First-principles data

Calculations on aqueous [Ge(C6H4O2)(OH)3]⁻ (trigonal bipyramidal, singlet, ligand bound by 2 phenolic O; ligand, in any protonation state: catecholate) with B3LYP-D4/C-PCM with no outer waters yield a length of the O–H bond to the most positive H atom of 0.970 Å, a zero-point energy of 337.0 kJ/mol and a coordination number of germanium of 5.
Calculations on the gas-phase dissociation Si(tBu)Cl2⁻ → Si(tBu)Cl + Cl⁻ with ωB97M-V//ωB97X-D3(BJ) (remark: not checked against measurements) yield a 0 K dissociation energy of 2.11 eV.
With r2SCAN+rVV10, we obtain for an N atom (bonded to 2 C and Hf; N-C 1.45 Å, N-Hf 2.05 Å; one of 2 alike) of intact adsorbed Hf(NMe2)4 on Ru(0001) with one fcc-bound H atom per top-layer Ru atom (coverage 0.99 per nm²) (remark: partly dissociated, with a bond stretched by over 18%; a bond of the surface opens) a perpendicular height above the outermost heavy atom of the adsorbate-free substrate of 4.0 Å.
With r2SCAN+rVV10, we obtain for the reaction Si (adatom) + Ga (top layer) → Si (top layer) + Ga (adatom) (incorporation of an adatom) on unpassivated clean GaN(10-10) surface (1.32 nm² cell) (remark: not checked against measurements) a ΔE_inc (negative if favourable) of -1.49 eV.
With RPBE on rescaled rev-vdW-DF2 geometries, we obtain for substitutional I at the Si site 0.6 Å below the Co/Si-terminated CoSi(100) surface (I relaxes off the site) (remark: the same calculation in rev-vdW-DF2 missed its lab check on pure metals; the clean slab may be magnetic) a substitutional formation energy E_f (μ_I from gaseous HI minus 1/2 H2, μ_Si from bulk solid Si) of 0.95 eV.
Calculations on the gas-phase ligand exchange CrO2Cl2 + Si2H6 → CrH(O)2Cl + SiH3SiH2Cl with transition-state theory with Eckart tunneling on r2SCAN-D4//ωB97X-D3(BJ) (remark: not checked against measurements) yield a log10 of the bimolecular rate constant in cm³/(molecule·s) at 100 °C (high-pressure limit) of -28.4, a log10 of the bimolecular rate constant in cm³/(molecule·s) at 200 °C (high-pressure limit) of -25.4, a log10 of the bimolecular rate constant in cm³/(molecule·s) at 300 °C (high-pressure limit) of -23.4 and a log10 of the bimolecular rate constant in cm³/(molecule·s) at 400 °C (high-pressure limit) of -22.0.
Calculations on interstitial H in amorphous In-Ga-Zn oxide (In:Ga:Zn = 2:1:2) (charge -1, with H bonded to Zn at 1.60 Å, Ga at 1.77 Å, and 2.37 Å from the nearest O) with r²SCAN (remark: a learned potential made the glass; this method's wavenumbers just missed their lab check) yield a highest H vibrational frequency in the harmonic approximation of 1738 cm^-1 and a net Bader charge of H of -0.46 e.
With harmonic transition-state theory on rev-vdW-DF2, we obtain for SiF2I2* → SiFI2* + F* on the Si-terminated tetragonal MoSi2(112) surface (remark: this method missed its lab check on barriers) a log₁₀ of the forward rate constant kf (s⁻¹) at 200 °C of 5.1, a log₁₀ of the forward rate constant kf (s⁻¹) at 300 °C of 6.5, a log₁₀ of the forward rate constant kf (s⁻¹) at 400 °C of 7.5, a log10(k_rev/s⁻¹) at 300 °C, per site at unit coverages of -5.3 and a log10 of the reaction probability per gas-surface collision at 300 °C of -6.1.
With HSE06 on r2SCAN geometries, we obtain for an O atom (bonded to 2 In, 1 Ga and 1 Zn at 1.90 to 2.27 Å) (the lower in coupling of 2 such) in amorphous InGaZnO4 (cooled at 3 K/ps) (defect-free, quenched sample 8) (remark: such values missed their lab check; a learned potential made the glass) a ¹⁷O quadrupolar coupling constant C_Q of -3.99 MHz.
With LAK on r2SCAN geometries, we obtain for a Zn atom (bonded to 5 O; 3.98 Å from the defect) at an O vacancy (charge +2; the missing O was bonded to 2 In and 2 Zn; nearest metals Zn at 2.3 Å, In at 2.4 Å, Zn at 2.5 Å, In at 2.6 Å and Zn at 3.0 Å) in non-crystalline In–Ga–Zn oxide with [In]:[Ga]:[Zn] = 5:1:6 (remark: such values missed their lab check; a learned potential made the glass) a C_Q(⁶⁷Zn) of -17.7 MHz.
Calculations on the bcc Mo(110) / 3 atomic planes of Ta-terminated rock-salt TaN(111) / hcp Ru(0001) junction (listed from the bottom up, matched at 10:9:12 surface cells, strained by up to 2.5%, each crystal's close-packed rows turned from the last one's by 0° then 29°) with RPBE (remark: the same calculation in r2SCAN missed its lab check; an idealized interface) yield an interfacial work of adhesion between TaN and the underlying Mo of 5.15 J m-2 and a work of adhesion between the TaN and the upper Ru of 5.01 J m-2.
Calculations on the reaction Ge2H6(g) → Ge2H5* + H* (dissociative adsorption) at the two atoms of one dimer (bare Ge and bare Ge) on otherwise H-terminated Si(001)-(2×1) (2.36 nm² cell) with ωB97M-V//r2SCAN+rVV10 (remark: not checked against measurements) yield an E_ads of the unreacted molecule (negative = bound) of -0.63 eV and a reaction energy relative to the separated reactants of -2.29 eV.
With r2SCAN on r2SCAN+rVV10 geometries, we obtain for one N2 molecule in HfO2 in non-crystalline form (at one cell's lowest site, centred 1.87 Å from the nearest atom of the undisturbed glass, closest contact N to O 2.36 Å) (remark: not checked against measurements; a learned potential made the glass; bonds of the glass change; for the intact gas, which may also react with the glass) a binding energy of the dissolved species in the host (free gas as zero, negative if bound) of 1.59 eV.
Calculations on one He atom in HfSiO4 in non-crystalline form (at one cell's bottleneck, in a ring of 4 Hf, 2 Si and 6 O atoms, centred 2 Å from the nearest atom of the undisturbed glass, closest contact He to O 2.29 Å) with r2SCAN+rVV10 (remark: a learned potential made the glass) yield a length of the jump through the saddle point of 2.8 Å, a largest net host-atom displacement for the hop across the barrier of 0.1 Å, a migration energy Em for that individual jump from its shallower side, computed with coarser settings of 0.09 eV and an energy barrier for that single jump from its lower-energy side at coarser settings of 0.23 eV.
With ωB97X-D3(BJ), we obtain for the gas-phase reaction WF6 + SiCl(OSiH3)3 → WClF5 + SiF(OSiH3)3 (second reactant: a molecular model of a chloride; surface modeled: silica) a distance between the W and F atoms of the reacting bond in the first reactant of 1.84 Å, a first-reactant Mayer bond order for the W–F bond that undergoes reaction of 1.09, a q(W) (Hirshfeld, reactant 1) of 0.99 e, a separation between the Si and Cl atoms of the second reactant's reacting bond of 2.06 Å, a Mayer bond order of the reacting Si-Cl bond in the second reactant of 1.12 and a Hirshfeld atomic charge of Si at the reaction center in reactant 2 of 0.57 e.
Calculations on the gas-phase reaction NbCl5 → NbCl4 + Cl with a collision-limit estimate on PBE0-D3(BJ) (remark: not checked against measurements) yield an upper bound on log10(k∞/s⁻¹) at 200 °C of -13.5, an upper bound on log10(k∞/s⁻¹) at 300 °C of -8.1 and an upper bound on log10(k∞/s⁻¹) at 400 °C of -4.4.
Calculations on a Cl atom (in ClMoO2; bonded to Mo, and to Zn of the surface) of the adsorbed product of the step O-H* + MoO2Cl2 → O-MoO2Cl* + HCl on hydroxylated wurtzite ZnO(0001), with 5.6 bridging OH per nm² (coverage 0.92 per nm²) with PBEsol ΔSCF on r2SCAN+rVV10 geometries (remark: not checked against measurements; the slab has an unscreened polarization field; the product may have lower forms) yield a Cl 2p3/2 core-level shift with respect to Mo-bound Cl in gaseous MoO2Cl2 of -4.78 eV.
With r2SCAN+rVV10, we obtain for wurtzite Al0.67Sc0.33N with Lu on 2.08% of the cation sites (stress-free, one quasi-random Al31Sc16LuN48 cell) (remark: not checked against measurements) a unit-cell dimension a of 3.275 Å and a unit-cell parameter c of 4.998 Å.
With optB88-vdW//r2SCAN+rVV10, we obtain for HfCl4 adsorbed on a full inhibitor layer of benzenethiol (bound by PhSH → C6H5S* + ½ H2; 5.4 per nm²), less one molecule per cell, on bare Cu(111) (1.48 nm² cell) (remark: not checked against measurements) a molecular adsorption energy (negative if bound) of -0.45 eV.
With transition-state theory on rev-vdW-DF2 on r2SCAN+rVV10 geometries, we obtain for one Cl2 molecule in PSG with a 1:8 P:Si atomic ratio (modeled as Si32P4O74) (remark: not checked against measurements; the glass is a bond-switching model; uncertain by an order of magnitude or more; a real film may be far more permeable; in some cells what the saddle joins is unconfirmed, or the top is approximate, as no saddle converged, or the gas only turns or shifts at the saddle) a log10 P (P in mol m⁻¹ s⁻¹ Pa⁻¹, dilute gas, 25 °C, median of 5 cells) of -40.6, a log10 P (P in mol m⁻¹ s⁻¹ Pa⁻¹, dilute gas, 200 °C, median of 5 cells) of -31.5, a log10 P (P in mol m⁻¹ s⁻¹ Pa⁻¹, dilute gas, 400 °C, median of 5 cells) of -26.8 and a log10 P (P in mol m⁻¹ s⁻¹ Pa⁻¹, dilute gas, 900 °C, median of 5 cells) of -22.0.
With r2SCAN+rVV10, we obtain for the reaction Al-O + HBr → Al-Br + H-O of one molecule with one Al-O bond in Al2O3 in non-crystalline form (at one 1.91 Å bond picked as typical, with the attacked Al bonded to 5 O, and the leaving O to 4 Al at angles of 91°, 92° and 156° to the bond) (remark: a learned potential made the glass; other bonds change too; the molecule falls apart with no barrier; the attacked bond doesn't fully break) a zero-point vibrational energy correction to the reaction energy (isolated molecule and bare glass as reactants) of 0.16 eV.
With harmonic transition-state theory on optB88-vdW//rev-vdW-DF2, we obtain for HCN(ads) → CN(ads) + H(ads) on Al3Sc(111) with mixed Al/Sc termination (remark: the same calculation in rev-vdW-DF2 missed its lab check on barriers; the surface itself rearranges) a log10(k_rev/s⁻¹) at 300 °C, per site at unit coverages of 2.9.
With B2GP-PLYP-D3(BJ)//ωB97X-D3(BJ), we obtain for dissociative electron capture by SiCl to give Si + Cl⁻ in the gas phase (remark: not checked against measurements) a 0 K thermochemical limit for the reaction of 0.82 eV.
With r2SCAN+rVV10, we obtain for a polar o-phase (Pca21) ZrO2 (101) film with 8 layers of metal ions and vacuum on both sides (polar axis c, with 1 × (O replaced by 2 F) on each face per 37 Å² cell, faces named by its polarization as cut) (remark: not checked against measurements; the film left that phase as it relaxed, and what it became depends on the search) an effective coordination number CN_eff for cation plane 7, starting from the surface with positive polarization charge of 6.4 and an effective coordination number CN_eff for cation plane 8, starting from the surface with positive polarization charge of 5.8.